Computed values

VO2 in Pca2_1, bands: r2scan, kelvin: 600
functional: r2SCAN+DMFT on the frontier bands at 600 K, paramagnetic
long-lived local moment from DMFT on the frontier bands: 1 μ_B